| Compound | Case | Theory | Remark | Closest bonding distance of adsorbate Ru to surface N [Å] | Closest bonding distance of adsorbate O to surface Si [Å] | Largest change in ruthenium-oxygen bond length on adsorption [Å] |
|---|---|---|---|---|---|---|
| RuO4 adsorbed on bare β-Si3N4(0001) | coverage 0.67 per nm², intact | r2SCAN+rVV10 | not fully relaxed; the surface is metastable, as it has a lower form | 1.95 | 1.59 | 0.287 |